Computed values

r²SCAN+rVV10 run on Mg2NBr [R-3m] finished: density = 3.92 g/cm^3, E_hull (compound itself excluded from the hull) = 61 meV atom⁻¹, E_coh per atom = 3.66 eV/atom
r²SCAN+D4 run on HS2O3Cl3 [P1], ISPIN = 1 finished: density = 2.06 g/cm^3
r²SCAN+U run on LiMn4O8 [I41/a] finished: density = 4.90 g/cm^3, electronic density of states at the Fermi level N(EF) = 0.158 per eV per atom
r²SCAN+D4 run on IrTeBr [P-3m1] finished: density = 8.72 g/cm^3, E_hull (compound itself excluded from the hull) = 32 meV atom⁻¹
r2SCAN meta-GGA run on Ta4C2N [P63/mmc] finished: density = 14.70 g/cm^3, E_hull (compound itself excluded from the hull) = 80 meV atom⁻¹, E_coh per atom = 8.22 eV/atom, electronic density of states at the Fermi level N(EF) = 0.29 per eV per atom
r²SCAN+U run on thortveitite-type manganese(II) pyroarsenate finished: density = 4.41 g/cm^3, E_hull (compound itself excluded from the hull) = -14 meV atom⁻¹
vdW-DF3-opt2 run on potassium lanthanum tetrafluoride (KLaF4) [R-3m] finished: density = 3.97 g/cm^3, E_hull (compound itself excluded from the hull) = 45 meV atom⁻¹
r2SCAN meta-GGA run on Zr5ZnSn3 [P63/mcm] finished: density = 7.60 g/cm^3, E_hull (compound itself excluded from the hull) = -49 meV atom⁻¹, E_coh per atom = 5.06 eV/atom, electronic density of states at the Fermi level N(EF) = 0.67 per eV per atom
r2SCAN meta-GGA run on hexagonal tantalum heminitride [P-31m] finished: density = 15.67 g/cm^3, E_coh per atom = 7.94 eV/atom, electronic density of states at the Fermi level N(EF) = 0.293 per eV per atom [lab value: Ta2N (P63/mmc): cohesive energy 7.98 eV per atom (atomization enthalpy at 298 K, thermochemical cycle); Ta2N (hexagonal, P63/mmc): density 15600 kg/m³]
r2SCAN meta-GGA run on PbSO4 [I41/a] finished: density = 6.34 g/cm^3, E_hull (compound itself excluded from the hull) = 32 meV atom⁻¹, E_coh per atom = 4.41 eV/atom [lab value: PbSO4 (Pnma): cohesive energy 2390.4 kJ/mol (298 K); PbSO4 (anglesite, Pnma): density 6.2 g/cm³]
r²SCAN+U+rVV10 run on sodium manganese(III) oxide (NaMnO2) [Cmc21] finished: density = 4.25 g/cm^3, E_hull (compound itself excluded from the hull) = 35 meV atom⁻¹ [lab value: NaMnO2 (β, Pmmn): density 4.2 g/cm³]
r2SCAN meta-GGA run on ZrAl4 [P4/nmm] finished: density = 3.88 g/cm^3, E_hull (compound itself excluded from the hull) = 27 meV atom⁻¹, E_coh per atom = 4.40 eV/atom, electronic density of states at the Fermi level N(EF) = 0.35 per eV per atom
r2SCAN meta-GGA run on KCuZrTe3 [Cmcm] finished: density = 5.36 g/cm^3, E_hull (compound itself excluded from the hull) = -41 meV atom⁻¹, E_coh per atom = 3.83 eV/atom, electronic density of states at the Fermi level N(EF) = 0.04 per eV per atom
r2SCAN meta-GGA run on Pb3ZrTi2O9 [Pmm2] finished: density = 7.75 g/cm^3, E_hull (compound itself excluded from the hull) = 23 meV atom⁻¹, E_coh per atom = 5.86 eV/atom
r2SCAN meta-GGA run on Rb3LaF6 [P42/mcm] finished: density = 4.13 g/cm^3, E_hull (compound itself excluded from the hull) = 55 meV atom⁻¹, E_coh per atom = 4.64 eV/atom
DFT (PBE) run on ordered LiBr0.2Cl0.8 [I4/m] finished: density = 2.38 g/cm^3, E_coh per atom = 3.30 eV/atom
r2SCAN meta-GGA run on CsMoF4 [P-62m] finished: density = 4.36 g/cm^3, E_hull (compound itself excluded from the hull) = 29 meV atom⁻¹, E_coh per atom = 4.43 eV/atom
r2SCAN meta-GGA run on FeRuO4 [I41md] finished: density = 5.92 g/cm^3, E_coh per atom = 5.05 eV/atom
DFT (PBE) run on Cs2KCrCl5 [I4/mcm] finished: density = 2.73 g/cm^3, E_coh per atom = 3.12 eV/atom
r²SCAN+D3 run on Na7Bi3O10 [P-1] finished: density = 5.96 g/cm^3, E_hull (compound itself excluded from the hull) = 32 meV atom⁻¹
r2SCAN meta-GGA run on lutetium carbodiimide (Lu2(CN2)3) [R32] finished: density = 4.68 g/cm^3, E_hull (compound itself excluded from the hull) = 47 meV atom⁻¹, E_coh per atom = 6.35 eV/atom
r2SCAN meta-GGA run on Mg3Pd4Pt2Cu3 [Pmmm], no spin finished: density = 10.50 g/cm^3, E_coh per atom = 4.22 eV/atom, electronic density of states at the Fermi level N(EF) = 0.20 per eV per atom
r2SCAN meta-GGA run on tricadmium diphosphide (Cd3P2) [P-3m1], ISPIN = 1 finished: density = 6.18 g/cm^3, E_coh per atom = 2.06 eV/atom, electronic density of states at the Fermi level N(EF) = 0.089 per eV per atom [lab value: Cd3P2 (tetragonal Zn3P2 type, P42/nmc): density 5.6 g/cm³ (X-ray)]
r2SCAN meta-GGA run on ScNi2As [P63/mmc] finished: density = 7.02 g/cm^3, E_hull (compound itself excluded from the hull) = 129 meV atom⁻¹, E_coh per atom = 4.74 eV/atom, electronic density of states at the Fermi level N(EF) = 0.45 per eV per atom
r2SCAN meta-GGA run on Cu2VO4 [I41/amd] finished: density = 5.13 g/cm^3, E_hull (compound itself excluded from the hull) = -5 meV atom⁻¹, E_coh per atom = 5.00 eV/atom, electronic density of states at the Fermi level N(EF) = 0.24 per eV per atom
r2SCAN meta-GGA run on SrCu2As4 [Fddd] finished: density = 5.66 g/cm^3, E_hull (compound itself excluded from the hull) = 39 meV atom⁻¹, E_coh per atom = 3.41 eV/atom, electronic density of states at the Fermi level N(EF) = 0.23 per eV per atom
r2SCAN meta-GGA run on Hg4S3 [C2] finished: density = 8.28 g/cm^3, E_hull (compound itself excluded from the hull) = 14 meV atom⁻¹, E_coh per atom = 1.72 eV/atom
r2SCAN meta-GGA run on YNi3Sn2 [P6/mmm] finished: density = 8.04 g/cm^3, E_hull (compound itself excluded from the hull) = 122 meV atom⁻¹, E_coh per atom = 4.42 eV/atom, electronic density of states at the Fermi level N(EF) = 0.75 per eV per atom
r²SCAN+D4 run on 1T-platinum(IV) selenide finished: density = 9.06 g/cm^3, E_hull (compound itself excluded from the hull) = -108 meV atom⁻¹, electronic density of states at the Fermi level N(EF) = 0.03 per eV per atom [lab value: density 9.53 g/cm³]
r²SCAN+rVV10 run on Li3CrI4Br2 [C2] finished: density = 4.37 g/cm^3, E_hull (compound itself excluded from the hull) = 62 meV atom⁻¹, E_coh per atom = 2.90 eV/atom
r²SCAN+U run on LiMoF6 [P-1] finished: density = 3.53 g/cm^3, E_hull (compound itself excluded from the hull) = -26 meV atom⁻¹
r2SCAN meta-GGA run on RbGaH2 [Pnma] finished: density = 3.26 g/cm^3, E_hull (compound itself excluded from the hull) = 10 meV atom⁻¹, E_coh per atom = 2.36 eV/atom